{"compound": "Si(100)-2×1 surface saturated with H–Si–Si–OH dimers, all oriented the same way within a row", "system": "Cl atom (in Cl2MoO2; bonded to Mo; accepting an H bond from O; one of 2 alike) of reacted MoO2Cl2 (inserted into a surface Si-Si bond), at a coverage of 0.85/nm²", "method": "PBEsol ΔSCF on r2SCAN+rVV10 geometries", "remark": "its lab check passed, but had no case like this; other products may be lower; less sure, as electrons probably drifted into a level that the hole pulls down", "Cl 2p3/2 BE (vs. E_vac of the adsorbate-free surface, one-point calibration to experiment) [eV]": 202.88}
{"compound": "Rh", "space_group": "Fm-3m", "system": "B step (close-packed, with a triangular microfacet) on the (111) surface, unreconstructed, one layer high, from the vicinal (221) surface with terraces 7.7 Å wide", "method": "r2SCAN+rVV10 on rescaled PBEsol geometries", "remark": "this method missed its lab check; run without spin, though a magnetic state lies lower", "step energy per repeat unit along the edge [meV]": 502, "step line energy [meV/Å]": 187.2}
{"compound": "amorphous Al2O3 with 7.2 OH per nm²", "system": "MoO2Cl2 adsorbed on a full inhibitor layer of (diethylamino)trimethylsilane (bound by SiMe3(NEt2) + H* → SiC3H9* + C4H11N; 2.7 per nm²), 1.11 nm² cell", "method": "HSE06-D3(BJ)//r2SCAN+rVV10", "remark": "not checked against measurements; one patch of a glass that a learned potential made; the slab has a lower form", "E_ads of the molecule (negative = bound) [eV]": -0.67}
{"compound": "alpha-gallium sesquioxide", "system": "C at the O position (C(O))", "method": "r2SCAN with HSE06 band edges", "remark": "a further charge may be stable", "highest stable defect charge state [e]": 4, "lowest stable charge state q [e]": -2}
{"compound": "(41-53) twin–matrix interface in WC-type WC", "method": "r²SCAN", "r_min(C–C) [Å]": 1.50, "minimum C–W interatomic distance [Å]": 2.03, "r_min(W–W) [Å]": 2.49}
{"compound": "the (20-25)[1-210] symmetric tilt grain boundary in hcp Re", "method": "PBEsol + Landauer transport", "remark": "the same calculation in r2SCAN missed its lab check; a lower structure may exist", "area-normalized resistance [fΩ m²]": 0.844, "average probability of electron reflection [%]": 53.9, "area-normalised Landauer conductance, G/A [×10¹⁵ S/m²]": 0.6387}
{"compound": "amorphous InGaZnO4 (a-InGaZnO4)", "system": "O atom (bonded to 2 In and 1 Ga; to 2 In, 1 Ga and 1 Zn without the defect; 2.88 Å from the defect) at an O vacancy holding one H (charge +1; as H on metal; the missing O was bonded to 1 In, 2 Ga and 1 Zn; nearest metals Zn at 2.0 Å, Ga at 2.2 Å, In at 2.3 Å, Zn at 3.3 Å and Ga at 3.4 Å)", "method": "LAK on r2SCAN geometries", "remark": "such values missed their lab check; a learned potential made the glass; includes a lasting rearrangement of the glass; the sign means little, as η is near 1", "oxygen-17 quadrupolar coupling C_Q [MHz]": -2.22}
{"compound": "a-In–Ga–Zn–O with cation ratio In:Ga:Zn = 1:1:2", "system": "Zn atom (with a share of the trapped electrons; neighbours O at 1.97, 2.00 and 2.01 Å; nearest metal In at 2.53 Å; 2.34 Å from the defect) at an O vacancy holding one H (charge -1; as H on metal; the missing O was bonded to 1 In, 1 Ga and 2 Zn; nearest metals Zn at 2.1 Å, In at 2.3 Å, Zn at 2.3 Å, Ga at 2.5 Å and Ga at 3.4 Å)", "method": "LAK ΔSCF on r2SCAN geometries", "remark": "not checked against measurements; a learned potential made the glass; metals trap two of the electrons, and in HSE06 such forms are almost never as stable as charge +1; includes a lasting rearrangement of the glass; without the cell's charged background, about 0.2 eV higher per unit of positive charge", "Zn 2p XPS binding energy shift vs. the mean over Zn atoms in the defect-free film [eV]": 0.06}
{"compound": "monoclinic (P21/c) ZrO2 with Se on 6.25% of the anion sites", "system": "stress-free, Zr32O60Se4 cell", "method": "PBEsol", "mean static relative permittivity at constant strain": 24.7, "lowest principal low-frequency permittivity at constant strain, electronic plus ionic": 19.6, "middle principal static relative permittivity at fixed strain": 26.9, "largest principal static εr at constant strain": 27.4}
{"compound": "gaseous SnHEt2", "system": "name: diethylhydridotin", "method": "ωB97X-D3(BJ)", "zero-point vibrational energy [eV]": 3.721}
{"compound": "BF3(ads) on freestanding ML-MoS2", "system": "undissociated, 0.72 molecules/nm²", "method": "RPBE-D3//r2SCAN+rVV10", "remark": "not checked against measurements", "adsorption energy (negative if bound) [eV]": -0.19}
{"compound": "Ruddlesden-Popper-type Ca4Sn3O10", "system": "stress-free, space group P21/c, the ideal Ruddlesden-Popper cell's axes a ≤ b, single domain at 0 K and fixed strain", "method": "LDA", "remark": "the Ruddlesden-Popper cell can't hold tilts that may lower it", "smallest principal component of the static permittivity tensor": 13.4, "middle eigenvalue of the static dielectric tensor": 14.0, "static dielectric constant εs (largest principal component)": 16.0}
{"compound": "4H-carborundum", "system": "complex of the O interstitial and B at the C position (O(i)–B(C)), 4H polytype, charge +1, on the C site with 4 Si at 1.89 Å, atom: Si with 1 O at 1.76 Å and 3 C at 1.83 to 1.87 Å, 1.8 Å from the defect", "method": "r²SCAN", "net Bader charge on Si in the ground state [e]": 2.82, "change in Si Bader charge relative to the perfect crystal [e]": 0.08}
{"compound": "titanium disilicide (TiSi2)", "space_group": "Fddd", "system": "isolated [001] nanowire with a diameter of 1 nm, made, axes chosen so that a < b < c, 48-atom Ti16Si32 repeat unit", "method": "RPBE on rescaled r2SCAN geometries", "remark": "this method missed its lab check on elements' work functions; partly reconstructed from the ideal cut", "Φ [eV]": 4.04}
{"compound": "polar orthorhombic (Pca21) ZrO2 with 12.5% Ge on the cation sites, the dopants clustered on neighbouring sites", "system": "Pbcm-mediated uniform switching, O displaced through the metal planes, Zr28Ge4O64 supercell, no external stress", "method": "r2SCAN+rVV10", "mean anion shift relative to the cation sublattice [Å]": 0.861, "effective charge of an anion over its travel [e]": -2.04}
{"compound": "beta-trisilicon tetranitride", "system": "complex of P at the Si position and C at the N position (P(Si)–C(N)), charge -1, spin 1/2, on the N site with 3 Si at a mean 1.74 Å, about Cs symmetry, nucleus: Si with 4 N at 1.68 to 1.74 Å, 3.0 Å from the atom with the most spin, mean of 2 alike", "method": "HSE06", "remark": "this charge is never the stable one; the isotropic part lacks core polarization", "smallest-magnitude principal value of the ²⁹Si hyperfine tensor [MHz]": -82.9, "middle principal silicon-29 HFC value by magnitude [MHz]": -83.8, "silicon-29 hyperfine interaction along the principal axis of strongest coupling [MHz]": -103}
{"compound": "gaseous InH3(NH3)⁺", "system": "doublet, in loosely held pieces, cation of: amminetrihydridoindium", "method": "ωB97X-D3(BJ)", "shortest indium–hydrogen distance [Å]": 1.739, "In–N distance [Å]": 4.334}
{"compound": "bare (110) face of tungsten", "system": "tetrakis(dimethylamido)hafnium adsorbed on a full inhibitor layer of butanoic acid (bound by nPrCOOH → C4H7O* + O* + ½ H2; 4.0 per nm²), 1.48 nm² supercell", "method": "optB88-vdW//r2SCAN+rVV10", "remark": "not checked against measurements", "E_ads of the molecule (negative = bound) [eV]": -1.20}
{"compound": "bare Ru(0001)", "system": "(cyclopentadienyl)tris(dimethylamido)hafnium adsorbed on a full inhibitor layer of thiophene (bound by thiophene → C4H4S*; 2.5 per nm²), 1.57 nm² cell", "method": "rev-vdW-DF2//r2SCAN+rVV10", "remark": "not checked against measurements", "E_ads of the molecule (negative = bound) [eV]": -0.84}
{"compound": "single CH4 molecule on freestanding graphene with a pore formed by removing one six-carbon ring and capping each of the 6 edge atoms with one H", "system": "at the saddle point for passage through the sheet", "method": "r2SCAN+rVV10", "pore expansion ⟨Δr∥⟩ (mean in-plane displacement of the nearest atoms, positive away from the guest) [Å]": 0.11, "largest atomic shift in the 2D host lattice [Å]": 1.00, "substrate deformation energy [eV]": 1.07, "net spin magnetisation [μ_B]": 0.00}
{"compound": "Al on Mo's site in a stack of amorphous Al2O3 between Mo(110) electrodes", "system": "electrode plane in contact with the oxide, interface 1, first shell of 3 Al + 10 Mo, defect coverage 8.9×10¹³ cm⁻²", "method": "HSE06", "remark": "one site in one model", "Bader charge of the Al atom [e]": 0.83}
{"compound": "N on O's site in amorphous In-Ga-Zn oxide (In:Ga:Zn = 3:1:1)", "system": "at an O site originally bonded to Zn at 1.91 Å, In at 2.02 Å, In at 2.03 Å", "method": "DD-PBE0", "remark": "a learned potential made the glass; not checked against measurements, and a related check on crystals missed; one site in one model", "(-/+) level's depth below the conduction band minimum [eV]": 0.81, "(-/+) level relative to the valence band maximum [eV]": 2.19}
{"compound": "(110) 180° domain wall in orthorhombic Pca21 ZrO2", "system": "with the tetragonal pattern kept and the polar layers in register", "method": "r2SCAN+rVV10", "average length of the bonds formed by Zr within a ferroelectric domain [Å]": 2.160, "average bond length of Zr at the domain wall [Å]": 2.188, "mean bond length of Zr at the moving wall's transition state [Å]": 2.224}
{"compound": "dizirconium silicide (Zr2Si)", "space_group": "I4/mcm", "system": "J ∥ [100] on (001), single crystal, Fuchs-Sondheimer-type diffuse surfaces with p = 0", "method": "r2SCAN + a Boltzmann size-effect model", "remark": "not checked against measurements; its bulk resistivity comes from a calculation that missed its lab check", "resistivity at 295 K for a film thickness of 5 nm [μΩ cm]": 58.7, "resistivity at 295 K for a film thickness of 10 nm [μΩ cm]": 45.9, "resistivity at 295 K for a film thickness of 20 nm [μΩ cm]": 38.6}